the Ta-Nb compound Ta4Nb (space group I4/m, No. 87) was studied in r²SCAN (remark: metallic, and in good metals electrons carry most of the heat), where its electronic thermal conductivity by Wiedemann Franz at 300 K equals 37 W/(m K), its bulk over shear modulus equals 3.35, its longitudinal sound speed equals 4.29 km/s, its transverse sound speed equals 1.98 km/s, its mean sound speed equals 2.23 km/s, its Debye temperature equals 253 K and its minimum lattice thermal conductivity equals 0.67 W/(m K).
the bismuth copper selenide BiCu3Se4 (space group I-42m, No. 121) was studied in r²SCAN (remark: metallic, and in good metals electrons carry most of the heat), where its electronic thermal conductivity by Wiedemann Franz at 300 K equals 11 W/(m K), its bulk over shear modulus equals 3.77, its longitudinal sound speed equals 3.69 km/s, its transverse sound speed equals 1.63 km/s, its mean sound speed equals 1.84 km/s, its Debye temperature equals 192 K and its minimum lattice thermal conductivity equals 0.47 W/(m K).
Within r²SCAN, the Mg-Zr-Ga compound MgZrGa2 (space group P4/mmm, No. 123) (remark: metallic, and in good metals electrons carry most of the heat) is found to have an electronic thermal conductivity by Wiedemann Franz at 300 K of 81 W/(m K), a bulk over shear modulus of 1.40, a longitudinal sound speed of 5.52 km/s, a transverse sound speed of 3.34 km/s, a mean sound speed of 3.69 km/s, a Debye temperature of 421 K and a minimum lattice thermal conductivity of 0.99 W/(m K).
the Hf-Nb-Mo compound HfNb2Mo (space group Immm, No. 71) was studied in r²SCAN (remark: metallic, and in good metals electrons carry most of the heat), where its electronic thermal conductivity by Wiedemann Franz at 300 K equals 33 W/(m K), its bulk over shear modulus equals 2.92, its longitudinal sound speed equals 4.82 km/s, its transverse sound speed equals 2.34 km/s, its mean sound speed equals 2.63 km/s, its Debye temperature equals 297 K and its minimum lattice thermal conductivity equals 0.76 W/(m K).
the zirconium titanium nitride ZrTi2N (space group Cmmm, No. 65) was studied in r²SCAN (remark: metallic, and in good metals electrons carry most of the heat), where its electronic thermal conductivity by Wiedemann Franz at 300 K equals 36 W/(m K), its bulk over shear modulus equals 1.54, its longitudinal sound speed equals 7.08 km/s, its transverse sound speed equals 4.18 km/s, its mean sound speed equals 4.63 km/s, its Debye temperature equals 557 K and its minimum lattice thermal conductivity equals 1.4 W/(m K).
ZrTaSi (space group I4/mmm) was studied in r²SCAN (remark: metallic, and in good metals electrons carry most of the heat), where its electronic thermal conductivity by Wiedemann Franz at 300 K equals 40 W/(m K), its bulk over shear modulus equals 2.19, its longitudinal sound speed equals 5.33 km/s, its transverse sound speed equals 2.84 km/s, its mean sound speed equals 3.17 km/s, its Debye temperature equals 359 K and its minimum lattice thermal conductivity equals 0.89 W/(m K).
Within r²SCAN, the Ta-Pd compound Ta3Pd (space group Cmmm, No. 65) (remark: metallic, and in good metals electrons carry most of the heat) is found to have an electronic thermal conductivity by Wiedemann Franz at 300 K of 30 W/(m K), a bulk over shear modulus of 3.52, a longitudinal sound speed of 4.26 km/s, a transverse sound speed of 1.93 km/s, a mean sound speed of 2.18 km/s, a Debye temperature of 252 K and a minimum lattice thermal conductivity of 0.68 W/(m K).
Within r²SCAN, the strontium nickel germanide SrNiGe3 (space group I4mm, No. 107) (remark: metallic, and in good metals electrons carry most of the heat) is found to have an electronic thermal conductivity by Wiedemann Franz at 300 K of 36 W/(m K), a bulk over shear modulus of 1.84, a longitudinal sound speed of 4.76 km/s, a transverse sound speed of 2.67 km/s, a mean sound speed of 2.97 km/s, a Debye temperature of 332 K and a minimum lattice thermal conductivity of 0.79 W/(m K).
the Nb-W-Mo compound Nb4W3Mo2 (space group P-3m1, No. 164) was studied in r²SCAN (remark: metallic, and in good metals electrons carry most of the heat), where its electronic thermal conductivity by Wiedemann Franz at 300 K equals 140 W/(m K), its bulk over shear modulus equals 2.57, its longitudinal sound speed equals 5.46 km/s, its transverse sound speed equals 2.76 km/s, its mean sound speed equals 3.10 km/s, its Debye temperature equals 361 K and its minimum lattice thermal conductivity equals 0.94 W/(m K).
Within r²SCAN, the Cu-In compound Cu3In (space group P6_3/mmc, No. 194) (remark: metallic, and in good metals electrons carry most of the heat) is found to have an electronic thermal conductivity by Wiedemann Franz at 300 K of 130 W/(m K), a bulk over shear modulus of 3.34, a longitudinal sound speed of 4.36 km/s, a transverse sound speed of 2.02 km/s, a mean sound speed of 2.27 km/s, a Debye temperature of 282 K and a minimum lattice thermal conductivity of 0.81 W/(m K).
Within r²SCAN, h-TiAl2 (remark: metallic, and in good metals electrons carry most of the heat) is found to have an electronic thermal conductivity by Wiedemann Franz at 300 K of 45 W/(m K), a bulk over shear modulus of 1.31, a longitudinal sound speed of 8.13 km/s, a transverse sound speed of 5.00 km/s, a mean sound speed of 5.52 km/s, a Debye temperature of 656 K and a minimum lattice thermal conductivity of 1.6 W/(m K).
Ca6Sn2ON (space group Fm-3m, No. 225) was studied in r²SCAN (remark: metallic, and in good metals electrons carry most of the heat), where its electronic thermal conductivity by Wiedemann Franz at 300 K equals 20 W/(m K), its bulk over shear modulus equals 1.54, its longitudinal sound speed equals 5.47 km/s, its transverse sound speed equals 3.22 km/s, its mean sound speed equals 3.57 km/s, its Debye temperature equals 375 K and its minimum lattice thermal conductivity equals 0.82 W/(m K).
Within r²SCAN, ZrTiAs (space group I4/mmm) (remark: metallic, and in good metals electrons carry most of the heat) is found to have an electronic thermal conductivity by Wiedemann Franz at 300 K of 36 W/(m K), a bulk over shear modulus of 1.88, a longitudinal sound speed of 6.08 km/s, a transverse sound speed of 3.40 km/s, a mean sound speed of 3.78 km/s, a Debye temperature of 432 K and a minimum lattice thermal conductivity of 1.1 W/(m K).
Within r²SCAN, Sc4SnC2Se (space group P-6m2, No. 187) (remark: metallic, and in good metals electrons carry most of the heat) is found to have an electronic thermal conductivity by Wiedemann Franz at 300 K of 15 W/(m K), a bulk over shear modulus of 1.43, a longitudinal sound speed of 6.62 km/s, a transverse sound speed of 3.98 km/s, a mean sound speed of 4.41 km/s, a Debye temperature of 506 K and a minimum lattice thermal conductivity of 1.2 W/(m K).
the Mg-Hf-Cu compound MgHfCu2 (space group P4/mmm, No. 123) was studied in r²SCAN (remark: metallic, and in good metals electrons carry most of the heat), where its electronic thermal conductivity by Wiedemann Franz at 300 K equals 36 W/(m K), its bulk over shear modulus equals 2.05, its longitudinal sound speed equals 4.21 km/s, its transverse sound speed equals 2.29 km/s, its mean sound speed equals 2.55 km/s, its Debye temperature equals 300 K and its minimum lattice thermal conductivity equals 0.76 W/(m K).
Within r²SCAN, the zirconium vanadium phosphide ZrVP (space group Pnma, No. 62) (remark: metallic, and in good metals electrons carry most of the heat) is found to have an electronic thermal conductivity by Wiedemann Franz at 300 K of 17 W/(m K), a bulk over shear modulus of 1.62, a longitudinal sound speed of 7.35 km/s, a transverse sound speed of 4.28 km/s, a mean sound speed of 4.75 km/s, a Debye temperature of 569 K and a minimum lattice thermal conductivity of 1.4 W/(m K).